Crystal; Symmetry; Case; Functional; Remark; Result
tetragonal Al₅CuIr₄; No. 123; (1 1 0) facet, 8.4 Å thick film; DFT-r2SCAN; -; surface energy 1.93 J/m2
orthorhombic Al₃BP₃As; No. 25; -; GW (G₀W₀@HSE06); -; "calculated widest gap near the Fermi level 1.455 eV; calculated gap between filled and empty levels 1.455 eV"
monoclinic lithium hexafluorovanadate(III); -; neutral vanadium on the lithium site (site 5 of 5), supercell of 60 atoms; DFT-HSE06; -; "calculated gap between filled and empty levels 0.051 eV; net spin moment of the cell 16 μB; largest spin moment on one atom 2.345 μB"
hexagonal TlBa₂PCl₂; No. 187; neutral thallium on the barium site, 24 atoms per supercell, pure elements as reference; DFT-PBEsol; -; formation energy 2.06 eV
tetragonal Sn₂Ru₂Mg; No. 127; (1 0 0) facet, 7.4 Å thick film; r2SCAN+SOC; -; density of states within about 0.2 eV of the Fermi level 0.997 states/eV per atom
triclinic silver metavanadate; No. 1; -; DFT-HSE06; doubtful: the cell isn't fully relaxed; "calculated widest gap near the Fermi level 3.371 eV; calculated gap between filled and empty levels 3.371 eV"
M'-type dysprosium tantalate; -; (0 1 0) facet, 10.9 Å thick film; DFT-HSE06; not the ground state; largest spin moment on one atom 4.911 μB
monoclinic Ga₂Te₄S; No. 12; -; rev-vdW-DF2; doubtful: the cell and its end members may not have kept one structure; energy of mixing from Ga2Te5 and Ga2S5 in the C2/m structure 102.9 meV/atom
rhombohedral OsCoF₆; No. 148; -; r2SCAN+rVV10; -; largest spin moment on one atom 2.710 μB
hexagonal BeNaP; No. 187; -; SCAN; -; electron effective mass 0.40 m_e
rhombohedral ordered Ge₀.₇₅Si₀.₂₅; No. 148; neutral germanium vacancy, Si-rich case, periodic cell with 64 atoms; DFT-r2SCAN; -; formation energy 1.58 eV
triclinic Al₄In₂N₃P₃; No. 1; neutral indium on the aluminum site (site 1 of 4), supercell of 24 atoms; MS-B86bl; -; density of states within about 0.4 eV of the Fermi level 0.097 states/eV per atom
tetragonal Zn₃SSe₂; No. 119; (1 0 0) facet, 5.9 Å thick film; DFT-HSE06; -; "mean distance to the nearest neighbour 2.360 Å; distance between the film's outermost nuclei 4.316 Å; shortest distance between two atoms 2.289 Å"
trigonal Al₅NiPt₃; No. 156; (112̄0) facet, 6.2 Å thick film; DFT-r2SCAN; -; density of states within about 0.2 eV of the Fermi level 0.513 states/eV per atom
monoclinic VCuO₃; No. 8; -; DFT-HSE06; -; calculated smallest direct gap 2.163 eV
NbS3-I; P-1; sheet, 1 layer; rev-vdW-DF2; -; cleavage energy 0.32 J/m2
Fe2PtPd; P2/m; -; DFT-PBEsol; -; "density of states within about 0.4 eV of the Fermi level 0.757 states/eV per atom; spin polarisation near the Fermi level -41.51 %; largest spin moment on one atom 2.927 μB"
monoclinic Ga₇Fe₅Zr; No. 5; neutral gallium vacancy (next to 6 Fe, 7 Ga and 1 Zr), supercell of 26 atoms; rMS-RPBEl; -; "density of states within about 0.4 eV of the Fermi level 0.510 states/eV per atom; spin polarisation near the Fermi level -19.33 %; net spin moment of the cell 18.76 μB; largest spin moment on one atom 2.423 μB"
hexagonal Ta₂Zr₃Ge₃; No. 193; yttrium at the zirconium position, sublattice concentration 1/12; DFT-HSE06; -; density of states within about 0.4 eV of the Fermi level 0.414 states/eV per atom
Ti5Sn3; P63/mcm; -; DFT-HSE06; -; density of states within about 0.4 eV of the Fermi level 0.513 states/eV per atom
Sc4Ge3; I-43d; In substituting for Ge, 1 in 12; LAK; doubtful: the average over energy may be far from the value at the Fermi level itself, and can even change the other way; density of states within about 0.4 eV of the Fermi level 0.350 states/eV per atom
In12Se3S; R-3m; -; DFT-PBEsol; -; formation energy -0.20 eV/atom
monoclinic platinum triiodide; No. 15; iridium at the platinum position (6-fold site), sublattice concentration 1/8; DFT-r2SCAN; -; "lattice constant a 7.001 Å; lattice constant b 12.29 Å; lattice constant c 13.42 Å; mean distance from the doped site to its 6 nearest neighbours 2.676 Å; change in volume per atom 0.335 %"
triclinic VFeP₂O₈F₂; No. 2; neutral fluorine vacancy, 28 atoms per supercell, pure elements as reference; DFT-PBEsol; -; formation energy 3.39 eV
VMoO5; P4/n; Na substituting for Mo, 1 in 4; DFT-PBEsol; -; substitution energy 3.65 eV
Mn3Co2; -; (001) film, about 9 Å thick ({11-21} on the underlying hexagonal axes); BEEF-vdW; doubtful; calculated band gap 0.00 eV
tetragonal CuMoTi; No. 129; -; PBEsol+DMFT; -; calculated band gap 0.00 eV
monoclinic InY₄S₂; No. 11; germanium at the indium position, sublattice concentration 1/4; DFT-r2SCAN; -; "lattice constant a 3.960 Å; lattice constant b 13.44 Å; lattice constant c 6.818 Å; mean distance from the doped site to its 6 nearest neighbours 3.006 Å; change in volume per atom -1.368 %"
NbW8; I4/mmm; (100) surface, 19.0 Å film; DFT-r2SCAN; -; calculated band gap 0.00 eV
delafossite CoPdO₂; No. 166; boron at the cobalt position, sublattice concentration 1/7; DFT-PBEsol; -; density of states within about 0.4 eV of the Fermi level 0.384 states/eV per atom
cubic GaZnTi₆; No. 200; aluminum at the gallium position, sublattice concentration 1/4; DFT-r2SCAN; -; "lattice constant a 5.049 Å; mean distance from the doped site to its 12 nearest neighbours 2.835 Å; change in volume per atom 0.398 %"
In5N2As2Sb; R3m; (11-20) surface, 6.0 Å film; DFT-HSE06; -; electron affinity 4.39 eV